When 10H-zinc sulfide (P6₃mc) (300 K) is calculated with DFT (r2SCAN), the median free path (heat carriers) is 320 nm, the median speed (heat carriers) is 2.6 km/s and the median lifetime (heat carriers) is 120 ps.
We ran DFT (r2SCAN) on BaGa2Ge2O8 (P21/c) (at 600 K) and found that its median free path (heat carriers) is 16 nm, its median speed (heat carriers) is 2.2 km/s and its median lifetime (heat carriers) is 7.1 ps.
We ran DFT (r2SCAN) on ZnAlBS4 (I-4) (at 300 K) and found that its median free path (heat carriers) is 200 nm, its median speed (heat carriers) is 3.5 km/s and its median lifetime (heat carriers) is 55 ps.
We ran r²SCAN+U on CaMnTeO6 (P312) (at 600 K) and found that its median free path (heat carriers) is 18 nm, its median speed (heat carriers) is 3.3 km/s and its median lifetime (heat carriers) is 5.4 ps.
When Sr2BiGaSe5 (Cmc21) (at 600 K) is calculated with r²SCAN+rVV10, the median free path (heat carriers) is 7.5 nm, the median speed (heat carriers) is 1.6 km/s and the median lifetime (heat carriers) is 4.5 ps.
We ran r²SCAN+U on La₂CoGaO₆ (R3̄) (300 K) and found that its median free path (heat carriers) is 5.0 nm, its median speed (heat carriers) is 2.6 km/s and its median lifetime (heat carriers) is 2.4 ps.
We ran DFT (r2SCAN) on CuScOS (R3̄m) (300 K) and found that its median free path (heat carriers) is 13 nm, its median speed (heat carriers) is 2.9 km/s and its median lifetime (heat carriers) is 4.5 ps.
We ran DFT (r2SCAN) on RbBaPO4 (Pnma) (at 300 K) and found that its median free path (heat carriers) is 9.9 nm, its median speed (heat carriers) is 2.1 km/s and its median lifetime (heat carriers) is 4.3 ps.
We ran DFT (r2SCAN) on L12 Pt₃In (Pm3̄m) (600 K) and found that its median free path (heat carriers) is 5.7 nm, its median speed (heat carriers) is 1.7 km/s and its median lifetime (heat carriers) is 3.2 ps.
We ran DFT (r2SCAN) on LiNbO3-type magnesium titanate (600 K) and found that its median free path (heat carriers) is 12 nm, its median speed (heat carriers) is 4.7 km/s and its median lifetime (heat carriers) is 2.2 ps.
When MoRu₃ (P6̄m2) (600 K) is calculated with DFT (r2SCAN), the median free path (heat carriers) is 12 nm, the median speed (heat carriers) is 2.1 km/s and the median lifetime (heat carriers) is 6.0 ps.
When BaMo2O4(PO4)2 (P21/c) (at 600 K) is calculated with DFT (r2SCAN), the median free path (heat carriers) is 5.0 nm, the median speed (heat carriers) is 2.2 km/s and the median lifetime (heat carriers) is 2.4 ps.
When TlCuHfS3 (Cmcm) (at 300 K) is calculated with DFT (r2SCAN), the median free path (heat carriers) is 6.2 nm, the median speed (heat carriers) is 1.9 km/s and the median lifetime (heat carriers) is 2.9 ps.
When GaSiAsS (P3m1) (300 K) is calculated with r²SCAN+rVV10, the median free path (heat carriers) is 130 nm, the median speed (heat carriers) is 2.6 km/s and the median lifetime (heat carriers) is 40 ps.
When BeCdGe₂P₄ (I4̄) (300 K) is calculated with DFT (r2SCAN), the median free path (heat carriers) is 400 nm, the median speed (heat carriers) is 2.9 km/s and the median lifetime (heat carriers) is 110 ps.
When AgCrZrS4 (Imma) (at 600 K) is calculated with DFT (r2SCAN), the median free path (heat carriers) is 8.9 nm, the median speed (heat carriers) is 2.2 km/s and the median lifetime (heat carriers) is 4.2 ps.